Calculated properties

B diffusion along the (10-13)[1-210] symmetric tilt grain boundary in hcp Ru by RPBE (remark: the same calculation in r2SCAN missed its lab check) -> relative energy of substitutional B, referenced to the most stable B state there 2.01 eV, E(B_i) − E(most stable B state there) 0.00 eV